We ran r²SCAN on a neutral H interstitial in BaAgBi (P63/mmc) (24-atom cell) (remark: doubtful: the moment doesn't fit the electron count, so bands are partly filled on this k-mesh) and found that its net μ_spin per cell is 0.505 μ_B and its maximum site-projected spin moment is 0.068 μ_B.
We ran r²SCAN on the (1 1 0) facet of Heusler TiFe2Sn (6.3 Å film) (remark: doubtful) and found that its electron work function is 4.41 eV.